When MgMn₆Sn₆ (P6/mmm) is calculated with DFT-PBE, the energy of formation is 0.00 eV/atom. When Bi₂Te (P-3m1) is calculated with vdW-DF-cx, the energy of formation is -0.10 eV/atom. We ran SevenNet-l3i5 (machine-learned potential) on Sb3S4 (P63/m) and found that its energy of formation is -0.11 eV/atom. When ordered Sn₀.₅Si₀.₅O₂ (P-6m2) is calculated with MACE-MPA-0 (machine-learned potential), the energy of formation is -2.14 eV/atom.